First-principles data

* reaction 5 TaN(s) + (CH3)3CNH2(g) → Ta5N6(s) + 5/4 C(s) + 11/4 CH4(g): r2SCAN+rVV10//rev-vdW-DF2 (remark: not checked against measurements) electronic reaction energy -1.36 eV, reaction free energy with each gas at 1 bar (200 °C) -2.74 eV, reaction free energy with each gas at 1 bar (300 °C) -2.97 eV, reaction free energy with each gas at 1 bar (400 °C) -3.19 eV
* CH$_{2}$N* → HCN* + H* on Al/Co-terminated CoAl(110): rev-vdW-DF2 C-H distance in the transition state (breaking bond) 1.36 Å, magnitude of the transition state's imaginary frequency (rigid slab) 424 cm-1, net Bader charge on the adsorbate in the transition state -1.28 e, zero-point correction to the forward barrier -0.16 eV
* aqueous Si–N bond cleavage in Si(NHSiH$_{3}$)$_{2}$F-NHSiH$_{3}$ (Si3N4 cluster model) by H2O with the assistance of H$_{3}$PO$_{4}$, 3 additional explicit water molecules, 1 M etchant, associative mechanism: ωB97M-V/SMD//B3LYP-D4 (remark: this method missed its lab check; the change with temperature is unreliable; ωB97M-V's Si-N barriers are far below those from measured etch rates) Gibbs energy barrier at 80 °C (largest rise from the reactants or any minimum reached first, even off the path) 63.3 kJ/mol, log10 of the Eyring rate per bond in s⁻¹ (80 °C, 1 mol/L of etchant) 3.5, Gibbs energy barrier at 160 °C (largest rise from the reactants or any minimum reached first, even off the path) 71.0 kJ/mol, log10 of the Eyring rate per bond in s⁻¹ (160 °C, 1 mol/L of etchant) 4.4
* first transition state in the aqueous cleavage of the Si-O bond of Si(OH)2-O in the ring Si(OH)2O(SiH2O)4 (a cluster model of SiO2) by water, 3 further explicit waters, in pure water, associative path; at this point: Si-O forms: B3LYP-D4/C-PCM Si-O distance (bond to the leaving group) 1.694 Å, magnitude of the imaginary frequency 91 cm-1, Si-O distance (forming bond) 2.196 Å, angle between the forming bond and the bond to the leaving group 177 degrees